Calculated properties

1. a-Al2O3 with an OH site density of 7.2 sites/nm², MoO2Br2 adsorbed, in-plane cell area 1.11 nm²: HSE06-D3(BJ)//r2SCAN+rVV10 (remark: not checked against measurements; includes a surface proton's move; one patch of a glass that a learned potential made; the slab has a lower form) non-dissociative adsorption energy (negative if bound) -1.93 eV
2. adsorbed SiH2CH3 on Si-terminated tetragonal WSi2(112): r2SCAN+rVV10//rev-vdW-DF2 (remark: the same calculation in rev-vdW-DF2 missed its lab check; some starts fell apart, so it may be short-lived) formation energy (gas-phase references: CH4, SiH4, H2) -0.72 eV
3. borophosphosilicate glass with three B and two P to 14 Si (modelled as Si28B6P4O75), reaction P=O + HF → P(F)-OH of one molecule with one P=O bond, at one 1.45 Å bond picked as typical, with the attacked P bonded to O at 1.45, O at 1.57, O at 1.57 and O at 1.58 Å, and the double bond's O to P at 1.45 Å, the 1st of 2 such: r2SCAN+rVV10 (remark: barely checked against measurements; the glass is a bond-switching model; probably about 0.2 eV too low, to judge by coupled cluster on molecules) relative TS energy ΔETS (w.r.t. the gas-phase reactant and guest-free glass) 0.28 eV, ETS − E(lowest state of the molecule beside the bond) 0.98 eV
4. cleavage of the Hf–O bond by aqueous F⁻ in the Hf(OH)3-OHf(OH)3 cluster model of HfO2, 1 further explicit water, etchant at 1 mol/L, a path on which the metal first binds the new group: LC-ωPBE-D3(BJ)/SMD//B3LYP-D4 (remark: this method missed its lab check; includes the metal's uptake of water; the metal may hold too few waters; with so few waters the separated reactants lie too high, so the etchant seems too reactive; forms with a further bridge, which can be much lower, were left out) ΔGPC relative to isolated reactants (T = 25 °C) -43.9 kJ/mol
5. gas-phase reaction Ge(OEt)4 + H2O → Ge(OH)(OEt)3 + EtOH: PBE0-D3(BJ) (remark: not checked against measurements) heat of reaction at 298 K (ΔH, negative if exothermic) 4.4 kJ/mol, ΔrS(298 K, 1 bar) 47 J/(mol K)
6. H-terminated 4H-SiC(0001) (one H per surface Si atom), etch step (*C)3SiH + H2O(g) + H2O(g) → (*C)3Si(OH) + H2(g) + H2O(g) (H2O replacing H, with a second H2O as the proton's relay), A_cell = 0.98 nm²: r2SCAN+rVV10 (remark: on the hexagonally stacked one of this polytype's two terraces) energy of the highest occupied state of the initial slab, referenced to vacuum -6.13 eV, energy of the lowest unoccupied state of the initial slab, referenced to vacuum -3.29 eV, change in outward dipole moment per cell from the initial surface to the transition state 0.43 e Å
7. electron-attachment-induced cleavage of vapor-phase SiCl2Br into neutral SiClBr and the atomic chlorine anion: r2SCAN-D4//ωB97X-D3(BJ) (remark: not checked against measurements) 0 K thermochemical threshold energy -0.43 eV
8. TiSi2 (space group Fddd), (010) surface, outer planes as cut: Si/Si/Ti/Si at depths of 0.0/0.6/1.4/2.1 Å, axes: 4.8 × 8.3 × 8.5 Å: optB88-vdW//rev-vdW-DF2 (remark: not checked against measurements; in this method the crystal is unstable against its neighbouring phases) specific surface energy (at mid-range chemical potentials) 1.95 J m⁻²
9. (010) surface of fluorinated β-Ga2O3, 11.6 F atoms/nm², top Ga atom (originally bonded to 3 F and 2 O) carrying 2 CO, 1.37 nm² slab cell: r2SCAN+rVV10 (remark: a state may be metastable; the surface is metastable, as it has a lower form) Bader charge on Ga 2.01 e, net Bader charge of all ligands 0.16 e, outward shift of the Ga atom 0.15 angstrom, shortest bond distance from the Ga atom to the surface 1.86 angstrom, number of unbroken bonds between the Ga atom and the surface 4
10. O vacancy with 2 added H atoms near the amorphous HfO2/amorphous InGaZnO4 interface, a-HfO2 side of interface 1, d = 0.0 Å: TASK (remark: one site in one model; a metastable level in HSE06; the glass itself may hold the carrier; the passivant doesn't stay bonded at the defect; the defect moves or rebonds away from this site; includes a wider rearrangement of the stack; the same calculation in HSE06 missed its lab check) ε(+3/+2) − E_VBM, a-InGaZnO4 2.21 eV
11. gadolinium-doped zinc blende Al0.67Sc0.33N, 2.08 at.% on the cation sublattice, zero pressure, one Al31Sc16GdN48 SQS: r2SCAN+rVV10 CN_eff(Al) 4.0, average first-shell bond length of Al 1.913 angstrom, CN_eff(Sc) 4.0, average first-shell bond length of Sc 2.075 angstrom, CN_eff(Gd) 4.0, average first-shell bond length of Gd 2.218 angstrom
12. fluorinated wurtzite ZnO(10-10), with 11.9 F per nm², reaction Zn* + 2 F* + 2 N2H4(g) → Zn vacancy + ZnF2(N2H4)2(g) at a top Zn atom (originally bonded to 4 F and 1 O), 1.34 nm² cell: r2SCAN+rVV10 (remark: not checked against measurements; the surface is metastable, as it has a lower form) overall reaction energy per atom removed 0.51 eV